Calculated properties

## Si, complex formed by a substitutional Pt atom and Li in an interstitial position, net spin 0 μB at charge +1 and 1 μB at charge 0
r²SCAN results
remark: the spin is unsure; such barriers missed their lab check, and real ones can be far lower
ΔEb for e⁻ capture (Marcus), initial charge state +1: 0.45 eV
Eb (Marcus), hole capture, q = 0: 0.20 eV